First-principles data

Compound	System	Method	Remark	Result
Ir(100) + 20.4 H/nm² (adsorbed on the bare surface)	removal of one surface atom as Ir(g), 1.18 nm² slab cell	rev-vdW-DF2//r2SCAN+rVV10	not checked against measurements; an upper bound	ΔE_removal at the most favorable site found, with any ligands drawn from the surface 8.85 eV
P21/c ZrO2 co-doped with 6.25% Gd on the cation sublattice and 3.12% F on the anion sublattice	0 GPa, Zr30Gd2O62F2 quasirandom supercell, single configuration	r2SCAN+rVV10	not checked against measurements	pseudocubic short-axis length 5.160 Å; intermediate pseudo-cubic cell parameter 5.244 Å; longest cell edge in the pseudocubic setting 5.321 Å
atomic O on CH2CHCH2-precovered Mo(110) (2.7 CH2CHCH2/nm²)	slab cell with a surface area of 1.12 nm²	rev-vdW-DF2	-	minimum adsorbate–surface O–Mo distance 2.05 Å
SiMe2(NMe2)2 adsorbed on hydroxylated monoclinic ZrO2(-111), with 4.5 bridging OH per nm²	intact molecule, surface coverage 0.75 nm^-2	r2SCAN+rVV10	a bond of the surface opens	Bader charge on the adsorbate (net, positive for electron loss) 0.07 e; ΔE_vac on adsorption -0.58 eV
4H-SiC	W_i, 4H, neutral charge state	r2SCAN + T-matrix	not checked against measurements	phonon frequency at the scattering resonance 4.1 THz
gaseous Si(iBu)Cl3	name: trichloro(isobutyl)silane	binary-encounter-Bethe (BEB) theory on Hartree-Fock orbitals with an ωB97M-V threshold	not checked against measurements	maximum total electron-impact ionization cross section 21.6 Å²; electron energy at the peak of the ionisation cross section 74 eV
TiN(111) ending in a complete oxygen layer at the would-be nitrogen sites, with every third O atom bonded to H	pentakis(dimethylamido)tantalum adsorbed, 0.93 nm² periodic slab, gas held at 10 Pa	transition-state theory on r2SCAN+rVV10	not checked against measurements	log₁₀ of the equilibrium fractional surface coverage of the undissociated molecule at 250 °C, reactions excluded -5.3
gas-phase reaction Sb(NHMe)3 → SbH(NHMe)2 + HN=CH2	-	PBE0-D3(BJ)	-	absolute value of the TS imaginary frequency 776 cm-1; d(C-H) of the breaking bond in the transition state 1.454 Å; d(Sb-N) of the breaking bond in the transition state 2.562 Å; internuclear distance of the partially formed Sb-H bond in the activated complex 1.941 Å
2×1-reconstructed Si(100) with both atoms of each dimer terminated by one H apiece	reaction Si-H* + SiH4 → Si-SiH3* + H2, in-plane cell area 1.18 nm²	rev-vdW-DF2//r2SCAN+rVV10	r2SCAN+rVV10 missed its lab check on barriers	activation barrier relative to the adsorbed state 2.43 eV; apparent activation energy relative to the separated reactants 2.23 eV
the gas-phase reaction AlH2Br → AlH2 + Br	-	RPBE//PBE0-D3(BJ)	not checked against measurements	ΔH_r(T = 298 K) 397.0 kJ mol⁻¹
dangling bond on an N atom bonded to two Si, near the Si2N2O–Si(001) interface	0.9 Å into the amorphous Si2N2O from interface 1, total charge +1, reaction: among the atoms of N-H + H on an anion, a step that breaks Si-H, Si-Si, Si-H and N-H and forms Si-Si, Si-N and H-H	HISS	one path at one site in one model; an end point may not be fully relaxed; the path dips below its start; not checked against measurements	energy difference between final and initial states, E_f − E_i 0.10 eV
amorphous hydrogenated silicon carbide (a-SiC:H) containing 42 at.% hydrogen (Si40C44H60 model)	reaction Si-H + H2 → Si-H + H2 of one molecule with one Si-H bond, one site selected for low TS energy, d(Si–H) = 1.49 Å, attacked Si with 1 H and 3 C neighbors, leaving H with 1 Si	r2SCAN on r2SCAN+rVV10 geometries	barely checked against measurements; the glass is a bond-switching model; other bonds change too; probably about 0.2 eV too low, to judge by coupled cluster on molecules	reaction barrier measured from the free molecule and the empty glass 2.37 eV; barrier height from the molecule's lowest-energy configuration adjacent to the bond 2.30 eV
AlN(10-10), with one NH2 on each top Al and one H on each top N	band of the N-H stretch of weakly hydrogen-bonded NH bonded to three Al (one mode per cell) at the reacting site before the step N-H* + MoO2Cl2 → N-MoO2Cl* + HCl, 0.9 nm² cell	GGA-PBEsol	not checked against measurements; rough, from few k-points	I_IR per cell (in-plane, x + y) 280 km/mol
clean RuAl(110)	surface Al atom (bonded to 6 Ru, and to 2 O of the adsorbate; 0.2 Å above the adsorbate-free surface's top heavy atom) beside reacted O2 (split into 2 × O (on Al and Ru)), adsorbate coverage of 1.00 per nm²	PBEsol ΔSCF on r2SCAN+rVV10 geometries	its lab check passed, but had no case like this; its calibration, in a metal, may not carry over; other products may be lower	BE(Al 2p3/2) relative to the Fermi edge with single-line experimental calibration 72.44 eV
wurtzite AlN co-doped with Ca (16.7% of cation sites) and Ge (16.7% of cation sites)	σ = 0, monodomain, single SQS configuration, Al32Ca8Ge8N48	LDA	not checked against measurements	e33 1.33 C/m²; e31 -0.60 C/m²; e15 -0.40 C/m²; effective thin-film piezoelectric coefficient e31,f -1.10 C/m²
breaking of the P-O bond of PH(O)(OCH2CH3)-OCH2CH3 by acid hydrolysis with H3O⁺ as the aqueous etchant	1 M etchant, 3 more waters treated explicitly, associative channel	PBE0-D3(BJ)/SMD//B3LYP-D4	this method missed its lab check; the change with temperature is unreliable; a lower path may exist; probably too high, as the hydronium must stay beside the bond	common logarithm of the transition-state theory (TST) rate per bond per second in 1 molar etchant at 80 °C -7.0; common logarithm of the transition-state theory (TST) rate per bond per second in 1 molar etchant at 160 °C -5.0